hydroxylated m-HfO2(-111) with 2.3 terminal OH, 2.3 bridging OH and 2.3 H2O per nm², surface Hf atom (bonded to 6 O, and to N of the adsorbate; 1.9 Å below the adsorbate-free surface's top heavy atom) beside the adsorbed product of the step O-H* + SiH2(NEt2)2 → O-SiH2(NEt2)* + HNEt2, areal coverage of 0.76 per square nanometer | r2SCAN on r2SCAN+rVV10 geometries (remark: the product may have lower forms) | ground-state partial charge on Hf from Bader analysis: 2.66 e | q_Bader(Hf) with the core hole (hole charge included): 2.77 e